| crystal | symmetry | system | method | remark | result |
|---|---|---|---|---|---|
| carbon-depositing step CCO* → CO* + C* on the (100) face of rhodium | - | - | harmonic transition-state theory on r²SCAN+rVV10//rev-vdW-DF2 | the same calculation in rev-vdW-DF2 missed its lab check on barriers | log10 of the forward rate coefficient in s⁻¹ at 200 °C 9.1; log10 of the forward rate coefficient in s⁻¹ at 300 °C 9.7; log10 of the forward rate coefficient in s⁻¹ at 400 °C 10.1; log10 of the reverse reaction rate per site in s⁻¹ at unit coverages and 300 °C -1.6 |
| uncovered (110) face of molybdenum | - | band of the wag of H bonded to Mo and Si (2 modes per cell) at the reacting site after the step SiH2Cl2 → SiH2Cl* + Cl*, 1.1 nm² cell | rev-vdW-DF2 | such values missed their lab check in r2SCAN+rVV10; the product may have lower forms | harmonic band position averaged over modes with intensities as weights 342 cm-1 |
| amorphous In-Ga-Zn oxide (In:Ga:Zn = 1:1:4) | - | Zn atom (bonded to 3 O and 1 H; to 4 O without the defect; 1.67 Å from the defect) at an O vacancy with one H 3.4 Å away (charge -1; as H on metal; the missing O was bonded to 1 Ga and 2 Zn; the metals nearest to the vacant site are Zn at 1.6 Å, Zn at 1.7 Å, Zn at 2.1 Å, Zn at 2.2 Å and Zn at 3.3 Å) | HSE06 on r²SCAN geometries | such values missed their lab check; a learned potential made the glass; it may ionize in a larger cell; metals trap two of the electrons, and in HSE06 such forms are almost never as stable as charge +1; includes a lasting rearrangement of the glass | nuclear quadrupole coupling constant C_Q of ⁶⁷Zn 42.1 MHz |
| orthorhombic Si₂Ti | #63 | freestanding (010) thin film (t = 2.93 nm), 21 atomic layers, both faces Si-terminated and cut 1.99 Å above the next Ti layer, 300 K, current along [100] | r2SCAN | not checked against measurements | ballistic conductance per unit width G/W 15.5 G₀/nm; ballistic conductance normalised to cross-sectional area 0.411 ×10¹⁵ S/m²; ballistic conductance per area normalized to the bulk value 1.13; bulk-normalized conductivity (CRTA, same τ as bulk) 1.08 |
| orthorhombic HfO₂ | #29 | Sr substituting for Hf neighboring Ta substituting for Hf, charge -2, spin 1/2, about C1 symmetry, nucleus: Ta with 7 O at 1.90 to 2.30 Å, part of the defect and with the most spin | PBEsol on HSE06 geometries | transition-metal guests' couplings missed their lab check; the electron may be partly the host's own; the orbital term is left out, and may be large; the isotropic part lacks core polarization | ¹⁸¹Ta anisotropic hyperfine parameter b (A∥ = a + 2b) -67.0 MHz |
| SiH₂I₂(a) → SiH₂I(a) + I(a) on Si-terminated Mo₃Si(110) predosed to a coverage of 7.4 Br atoms/nm² | - | 1.35 nm² cell | harmonic transition-state theory on rev-vdW-DF2 | this method missed its lab check on clean surfaces' barriers; the layer rearranges into a higher form than its reference, and a lower one may exist | log10 of the forward rate coefficient in s⁻¹ at 200 °C -4.7; log10 of the forward rate coefficient in s⁻¹ at 300 °C -1.7; log10 of the forward rate coefficient in s⁻¹ at 400 °C 0.4; log10 of the reverse reaction rate per site in s⁻¹ at unit coverages and 300 °C 7.6 |
| product complex of the gas-phase reaction Ru(EtCp)(dmpd) + Si(NH2)4 → Ru(dmpd)(NH2) + Si(NH2)3(cyclo[C(CH2CH3)CHCHCHCH]) | - | singlet; second reactant: a molecular model of an amino group; surface modeled: silicon nitride; dmpd: 2,4-dimethylpentadienyl | PBE0-D3(BJ)//ωB97X-D3(BJ) | not checked against measurements | enthalpy minus the summed enthalpies of the isolated reactants, all at 298 K 140.1 kJ/mol |
| cubic GaP | #216 | Ga vacancy at the Ga-core Lomer dislocation, Burgers vector 1/2⟨110⟩, line along ⟨110⟩, glide plane (001), core structure: 5/7 ring, one defect per 15.4 Å of line | r2SCAN | this method missed its lab check in Si; may be much too strong, as the cell's other dislocations add to the shear; includes the potential of a charged line, which depends on the cell; the crystal between the cell's cores is strongly sheared; a neighbour fills the vacancy at the core or in the bulk | dislocation binding energy for a Fermi level 0.34 eV above the valence band maximum, positive if attractive 3.04 eV; dislocation binding energy for a Fermi level 1.14 eV above the valence band maximum, positive if attractive 1.34 eV |
| cubic CZr | #225 | Ni diffusing by the vacancy mechanism, on Zr's site, paired with a vacancy of Zr | r2SCAN | this method missed its lab check; a lower path may be missing | diffusion activation energy at constant vacancy concentration 1.95 eV |
| zinc blende Si₀.₅Ge₀.₅ | - | Ag substituting for Si, an ordered alloy, charge +1, spin 1, about Cs symmetry, nucleus: Ge with 3 Si at 2.38 to 2.39 Å and 1 Ag at 2.52 Å, with the most spin | r²SCAN on HSE06 geometries | - | spin-up minus spin-down electron count in the atom's Voronoi cell 0.262 electrons |
| h-BN | - | B antisite on the N site, net spin 1 μB at charge -1 and 0 μB at charge -2 | r2SCAN | - | mass-weighted displacement ΔQ between charge states -1 and -2 2.85 amu^½ Å; max. atomic displacement, -1/-2 0.64 angstrom |
| monoclinic O₂Zr | - | Pt substituting for Zr, net spin 1 μB at charge -1 and 0 μB at charge -2, in a metastable form at charge -1 | DD-r²SCAN | one charge is never the lowest (negative U); the host also self-traps holes; such values missed their lab check | Eem^vert (h⁺ capture, initial q = -2) 1.63 eV; Franck-Condon photoionization energy for hole release from charge -1 3.76 eV |
| Zn₂SiO₄ (amorphous) | - | reaction Si-O + CH3OH → Si-OCH3 + H-O of one molecule with one Si-O bond, at one 1.58 Å bond picked for a low transition state, with the attacked Si bonded to 4 O, and the leaving O to 1 Si and 1 Zn at an angle of 136° to the bond, in the product | r²SCAN+rVV10 | a learned potential made the glass; other bonds change too; the attacked bond doesn't fully break | r(Si_attacked–O_leaving) 1.82 angstrom; distance from the molecule-derived O to the attacked Si site 1.82 angstrom; separation between the incoming molecule's O and the transferred H 3.04 angstrom; distance between the leaving O and the transferred H 0.97 angstrom |
| solid Nb(C5H15N2Si)2(NtBu)(NMe2) (C5H15N2Si has SMILES CN(C)[N-][Si](C)(C)C) | - | molecular crystal, space group P21/c, 4 formula units per primitive cell, hypothetical packing copied from the Ta analogue | PBE0-D4//rev-vdW-DF2 | the same calculation in rev-vdW-DF2 missed its lab check on differences between like compounds | sublimation energy at 0 K without ZPE 107.0 kJ/mol; latent heat of sublimation at 298 K, estimated by subtracting 2RT from the static energy 102.1 kJ/mol; van der Waals (D4) contribution to the static-lattice sublimation energy 124.9 kJ/mol |
| H-terminated Ge(111) (one H per surface Ge atom) | - | band of the antisymmetric C-H stretch of CH3 bonded to N (the higher in wavenumber of 2 such; 3 modes per cell) at the reacting site after the step Ge-H* + Hf(NMe2)4 → Ge-Hf(NMe2)3* + HNMe2, 1.2 nm² cell | r²SCAN+rVV10 | not checked against measurements; the product may have lower forms | IIR per cell (E ⊥ surface) 0.9 km/mol |
| the gas-phase ion-pair formation e⁻ + TeH(NiPr2) → TeH⁻ + NiPr2⁺ (rearranged) + e⁻ | - | - | r²SCAN-D4//ωB97X-D3(BJ) | not checked against measurements | minimum energy thermochemically required for the reaction at 0 K 4.12 eV |
| one scandium atom on an unsupported 1T-PtSe₂ monolayer with two selenium vacancies, one on each side, at the closest possible distance | - | at the transition state for passing through | r²SCAN+rVV10 | - | atom–sheet distance, measured from the sheet's mid-plane 1.39 angstrom; net atomic charge of Sc from Bader analysis 1.64 e; Hirshfeld-partitioned spin magnetization on Sc 0.04 Bohr magnetons; net spin moment 1 Bohr magnetons; nearest-neighbour Sc–Pt distance 2.46 angstrom; deformation energy of the sheet 1.15 eV |
| hexagonal Al₃Ir | #194 | (101̄0) surface plane, Na3As-type structure, 18.5 Å slab, relaxed in the 1×1 cell, a cut that shares one atomic plane's atoms between the two sides, with Al outermost on both sides, for the Ir atom 2.47 Å below the outermost atom | r2SCAN | - | out-of-plane displacement Δz from the bulk site (positive outward) -0.07 angstrom; lateral atomic relaxation from the bulk-truncated position 0.00 angstrom; partial charge from Bader analysis -5.01 e; shortest Ir-Al interatomic distance 2.441 angstrom |
| non-crystalline In–Ga–Zn oxide with [In]:[Ga]:[Zn] = 3:2:1 | - | Zn atom (neighbours O at 1.98, 1.98 and 1.99 Å; H at 1.67 Å; nearest metal Zn at 3.15 Å; 1.67 Å from the defect) at an O vacancy with one H 2.4 Å away (charge -1; as H on metal; the missing O was bonded to 1 In, 1 Ga and 2 Zn; the metals nearest to the vacant site are In at 1.7 Å, In at 1.9 Å, Ga at 2.5 Å, In at 2.5 Å and In at 3.4 Å) | LAK ΔSCF on r²SCAN geometries | not checked against measurements; a learned potential made the glass; it may ionize in a larger cell; metals trap two of the electrons, and in HSE06 such forms are almost never as stable as charge +1; without the cell's charged background, about 0.2 eV higher per unit of positive charge | ΔEB(Zn 2p) with respect to the pristine-film Zn average -0.03 eV |
| bilayer of GaSe-type GaInS2 (S-In-Ga-S from the bottom) on SnSe2 in AbC BaaB stacking | - | sites lettered from the bottom, anions in capitals, strained to a common lattice | HSE06-D3(BJ) on r²SCAN+rVV10 geometries | not checked against measurements; sensitive to the layer spacing, which this method didn't relax | energy relative to AbC AccA stacking 5.14 meV per unit cell |
| 4H-SiC | P63mc | Al on Si's site next to Al on Si's site, in its lowest form at each charge | r2SCAN | the spin is unsure; its two charges lie on unlike sites or axes; not checked against measurements | (0/-) CTL above the VBM 0.20 eV; pressure coefficient of the energy separation from the VBM up to the (0/-1) level 1 meV/GPa; pressure coefficient of the (0/-1) transition level relative to the conduction band, as depth below the CBM 2 meV/GPa |
| F-43m AlP containing 7.6×10²⁰ cm⁻³ of Si_Al defects (3.12% of Al sites) | - | periodic array of neutral dopants, at the undoped r2SCAN lattice, no spin-orbit coupling | TASK on r²SCAN geometries | not checked against measurements | band velocity renormalization v/v_undoped at the Fermi surface (corrected for Brillouin-zone folding) 0.95; fraction of spectral weight remaining in the unfolded band at the Fermi surface (FS) 91 %; Si character of the band at the Fermi surface 6.8 %; band weight on replaced host atom (undoped, at FS) 1.5 % |
| orthorhombic Si₂Zr | #63 | Sc substituting for Zr, rich limits set by the pure elements or spontaneous vacancies, ignoring other compounds | r2SCAN | not checked against measurements | dissolution energy of Sc from bulk Sc (Zr-rich) -0.27 eV; dissolution energy of Sc from bulk Sc (Si-rich) -1.85 eV |
| gaseous Al(tBu) | - | name: (tert-butyl)aluminium | G0W0@ωB97X-D3(BJ)//ωB97X-D3(BJ) | - | binding energy of occupied level 1 counted down from the HOMO, degenerate levels counted once 7.4 eV |
| a-In₂O₃ | - | O atom (bonded to 4 In; 3.97 Å from the defect) at an O vacancy holding one H (charge +1; as H on metal; the missing O was bonded to 4 In; nearest metals In at 1.9 Å, In at 2.2 Å, In at 2.2 Å, In at 2.7 Å and In at 3.4 Å) | r2SCAN | not checked against measurements; a learned potential made the glass; without the cell's charged background, about 0.2 eV higher per unit of positive charge; with the core hole its sign may differ | initial-state O 1s core-level binding energy shift relative to the O average in the defect-free film 0.28 eV; ΔEB(O 1s, initial state) with respect to the same site in the defect-free cell 0.10 eV |
| Si₄₂C₁₀O₆₄ model of amorphous silicon oxycarbide containing 9 at.% carbon and no hydrogen | - | reaction Si-C + HCl → Si-Cl + H-C of one molecule with one Si-C bond, at one 1.89 Å bond picked as typical, with the attacked Si bonded to 3 O and 1 C, and the leaving C to 4 Si at angles of 107°, 114° and 117° to the bond | r²SCAN+rVV10 | barely checked against measurements; the glass is a bond-switching model; probably about 0.2 eV too low, to judge by coupled cluster on molecules | transition-state energy relative to the gas-phase molecule and pristine glass 2.71 eV; activation energy relative to the molecule's lowest-energy state next to the bond 1.79 eV |
| tetragonal ordered In₀.₅Al₀.₅P | #115 | Sr substituting for In | HSE06 | not checked against measurements | luminescence band width at room temperature for capture of an electron by the defect with charge 0 0.30 eV |
| alpha-quartz O₂Si | #154 | C substituting for O neighboring interstitial K, charge 0, spin 1/2, about C1 symmetry, nucleus: Si with 3 O at 1.61 to 1.62 Å and 1 C at 1.82 Å, 1.82 Å from the atom with the most spin | HSE06 | the isotropic part lacks core polarization | smallest-magnitude principal value of the ²⁹Si hyperfine tensor 42.2 MHz; intermediate-magnitude principal value of the ²⁹Si hyperfine tensor 44.9 MHz; silicon-29 hyperfine interaction along the principal axis of strongest coupling 46.4 MHz |
| amorphous In-Ga-O with In:Ga = 1:5 | - | Ga atom (bonded to 5 O; 3.49 Å from the defect) at an O vacancy holding one H (charge +1; as H on metal; the missing O was bonded to 1 In and 2 Ga; nearest metals Ga at 1.9 Å, Ga at 2.1 Å, In at 2.2 Å, Ga at 3.6 Å and Ga at 3.6 Å) | HSE06 on r²SCAN geometries | such values missed their lab check; a learned potential made the glass | ⁷¹Ga QCC (C_Q) 18.6 MHz |
| an extra Hf atom in amorphous Si3N4 | - | mean over cells' lowest sites | PBEsol on r²SCAN geometries | not checked against measurements; a learned potential made the glass; the guest binds to a flaw of the glass in some cells | (4+/2+) CTL above the VBM 0.51 eV |
| a-Ga₂O₃ | - | O atom (bonded to 4 Ga; 3.58 Å from the defect) at an O vacancy (charge +2; the missing O was bonded to 3 Ga; nearest metals Ga at 1.7 Å, Ga at 2.0 Å, Ga at 2.8 Å, Ga at 3.3 Å and Ga at 3.3 Å) | HSE06 on r²SCAN geometries | such values missed their lab check; a learned potential made the glass; includes a lasting rearrangement of the glass | C_Q (e²qQ/h) of ¹⁷O 2.07 MHz |
| OH adlayer on Al-terminated NiAl(100) | - | 1.0 nm² cell | optB88-vdW//rev-vdW-DF2 | not checked against measurements; the surface itself rearranges | ΔEf per adsorbate at 13.1 nm^-2 vs. H₂O(g) and H₂(g), mean -1.82 eV; ΔEf per adsorbate at 17.1 nm^-2 vs. H₂O(g) and H₂(g), mean -1.49 eV |